clean W(110) surface, MoCl5 adsorbed on a full inhibitor layer of pinacolborane (bound by HBpin → BC6H12O2* + ½ H2; 2.7 per nm²), less one molecule per cell,, 1.48 nm² cell, gas at 10 Pa by transition-state theory on rev-vdW-DF2//r2SCAN+rVV10 (remark: not checked against measurements; with estimated vibrations) -> base-10 logarithm of the equilibrium fractional coverage of the intact adsorbate at 400 °C, without reactions 0.0
a-HfO₂ slab with 6.7 surface OH per nm², MoO2Cl2 adsorbed on a full inhibitor layer of bis(dimethylamino)dimethylsilane (bound by SiMe2(NMe2)2 + H* → SiC4H12N* + C2H7N; 1.7 per nm²), 1.19 nm² cell by rev-vdW-DF2//r2SCAN+rVV10 (remark: not checked against measurements; includes a rearrangement of the surface; one patch of a glass that a learned potential made) -> adsorption energy for molecular (undissociated) adsorption, negative if favourable -1.36 eV